Calculated properties

Compound & Space group & Method & Hole effective mass (harmonic mean over directions) [m₀] & VRH shear modulus G [GPa] & VRH Young's modulus [GPa] & Elastic stiffness coefficient c11 [GPa] & Elastic stiffness coefficient c12 [GPa] \\
\hline
CuAl2AsSe2 & I-4m2 & PBEsol & 0.305 & 31.72 & 83.12 & 126.2 & 35.52 \\